Simulation summary

DFT (r2SCAN) predicts that Pd2Au in Immm has a σ_abs/V for a small spherical nanoparticle in water at λ = 400–700 nm of 19 μm²/μm³ and a σ_abs/V for a small spherical nanoparticle in water at λ = 700–1350 nm of 4.1 μm²/μm³.

DFT (r2SCAN) gives Y6PtAs2S3 in C2/m a σ_abs/V for a small spherical nanoparticle in water at λ = 400–700 nm of 18 μm²/μm³ and a σ_abs/V for a small spherical nanoparticle in water at λ = 700–1350 nm of 14 μm²/μm³.

DFT (r2SCAN) gives Zr4CuC2 in Cmcm a σ_abs/V for a small spherical nanoparticle in water at λ = 400–700 nm of 17 μm²/μm³ and a σ_abs/V for a small spherical nanoparticle in water at λ = 700–1350 nm of 6.7 μm²/μm³.

DFT (r2SCAN) predicts that Y4Sn2N in I4/mmm has a σ_abs/V for a small spherical nanoparticle in water at λ = 400–700 nm of 17 μm²/μm³ and a σ_abs/V for a small spherical nanoparticle in water at λ = 700–1350 nm of 6.4 μm²/μm³.

DFT (r2SCAN) gives BaIn3Ge2 in C2/m a σ_abs/V for a small spherical nanoparticle in water at λ = 400–700 nm of 11 μm²/μm³ and a σ_abs/V for a small spherical nanoparticle in water at λ = 700–1350 nm of 4.0 μm²/μm³.

DFT (r2SCAN) gives Ca3Ir3Ge8 in C2/m a σ_abs/V for a small spherical nanoparticle in water at λ = 400–700 nm of 14 μm²/μm³ and a σ_abs/V for a small spherical nanoparticle in water at λ = 700–1350 nm of 4.5 μm²/μm³.

DFT (r2SCAN) predicts that CaHfAs2 in R-3m has a σ_abs/V for a small spherical nanoparticle in water at λ = 400–700 nm of 17 μm²/μm³ and a σ_abs/V for a small spherical nanoparticle in water at λ = 700–1350 nm of 3.1 μm²/μm³.

DFT (r2SCAN) gives Nb2VPt in P4_2/mmc a σ_abs/V for a small spherical nanoparticle in water at λ = 400–700 nm of 11 μm²/μm³ and a σ_abs/V for a small spherical nanoparticle in water at λ = 700–1350 nm of 3.0 μm²/μm³.

DFT (r2SCAN) gives YSc2Pt3 in P4/mmm a σ_abs/V for a small spherical nanoparticle in water at λ = 400–700 nm of 31 μm²/μm³ and a σ_abs/V for a small spherical nanoparticle in water at λ = 700–1350 nm of 5.8 μm²/μm³.

DFT (r2SCAN) gives Co5Ga4Ge in P4/mmm a σ_abs/V for a small spherical nanoparticle in water at λ = 400–700 nm of 18 μm²/μm³ and a σ_abs/V for a small spherical nanoparticle in water at λ = 700–1350 nm of 7.0 μm²/μm³.

DFT (r2SCAN) gives RhPdPtSn in Pmmm a σ_abs/V for a small spherical nanoparticle in water at λ = 400–700 nm of 12 μm²/μm³ and a σ_abs/V for a small spherical nanoparticle in water at λ = 700–1350 nm of 3.0 μm²/μm³.

DFT (r2SCAN) gives LaTc2Al2B in P4/mmm a σ_abs/V for a small spherical nanoparticle in water at λ = 400–700 nm of 19 μm²/μm³ and a σ_abs/V for a small spherical nanoparticle in water at λ = 700–1350 nm of 5.7 μm²/μm³.

DFT (r2SCAN) gives Cu7Ag in Cmmm a σ_abs/V for a small spherical nanoparticle in water at λ = 400–700 nm of 28 μm²/μm³ and a σ_abs/V for a small spherical nanoparticle in water at λ = 700–1350 nm of 0.97 μm²/μm³.

DFT (r2SCAN) predicts that Mg2Pd6B in P4/mmm has a σ_abs/V for a small spherical nanoparticle in water at λ = 400–700 nm of 20 μm²/μm³ and a σ_abs/V for a small spherical nanoparticle in water at λ = 700–1350 nm of 3.9 μm²/μm³.

DFT (r2SCAN) predicts that Sc3Ni4Sn2 in P-3m1 has a σ_abs/V for a small spherical nanoparticle in water at λ = 400–700 nm of 13 μm²/μm³ and a σ_abs/V for a small spherical nanoparticle in water at λ = 700–1350 nm of 5.5 μm²/μm³.

DFT (r2SCAN) predicts that Mg5Ga4Ge in P4/mmm has a σ_abs/V for a small spherical nanoparticle in water at λ = 400–700 nm of 10 μm²/μm³ and a σ_abs/V for a small spherical nanoparticle in water at λ = 700–1350 nm of 1.1 μm²/μm³.

DFT (r2SCAN) predicts that Mg3Pd2Pt2 in C2/m has a σ_abs/V for a small spherical nanoparticle in water at λ = 400–700 nm of 24 μm²/μm³ and a σ_abs/V for a small spherical nanoparticle in water at λ = 700–1350 nm of 5.3 μm²/μm³.

DFT (r2SCAN) predicts that Sc2Pd3In2 in R-3m has a σ_abs/V for a small spherical nanoparticle in water at λ = 400–700 nm of 17 μm²/μm³ and a σ_abs/V for a small spherical nanoparticle in water at λ = 700–1350 nm of 5.4 μm²/μm³.

DFT (r2SCAN) predicts that RuAl5 in I4/mcm has a σ_abs/V for a small spherical nanoparticle in water at λ = 400–700 nm of 11 μm²/μm³ and a σ_abs/V for a small spherical nanoparticle in water at λ = 700–1350 nm of 6.0 μm²/μm³.

DFT (r2SCAN) predicts that Sc8AsP3Se4 in R-3m has a σ_abs/V for a small spherical nanoparticle in water at λ = 400–700 nm of 12 μm²/μm³ and a σ_abs/V for a small spherical nanoparticle in water at λ = 700–1350 nm of 15 μm²/μm³.

DFT (r2SCAN) gives YbFe4Al8 in I4/mmm a σ_abs/V for a small spherical nanoparticle in water at λ = 400–700 nm of 15 μm²/μm³ and a σ_abs/V for a small spherical nanoparticle in water at λ = 700–1350 nm of 5.7 μm²/μm³.

DFT (r2SCAN) gives La2RhIr3Ga4 in P-4m2 a σ_abs/V for a small spherical nanoparticle in water at λ = 400–700 nm of 14 μm²/μm³ and a σ_abs/V for a small spherical nanoparticle in water at λ = 700–1350 nm of 4.9 μm²/μm³.

DFT (r2SCAN) gives NbNiRu2 in P4/mmm a σ_abs/V for a small spherical nanoparticle in water at λ = 400–700 nm of 7.1 μm²/μm³ and a σ_abs/V for a small spherical nanoparticle in water at λ = 700–1350 nm of 3.1 μm²/μm³.

DFT (r2SCAN) gives DyRuAsO in P4/nmm a σ_abs/V for a small spherical nanoparticle in water at λ = 400–700 nm of 13 μm²/μm³ and a σ_abs/V for a small spherical nanoparticle in water at λ = 700–1350 nm of 3.8 μm²/μm³.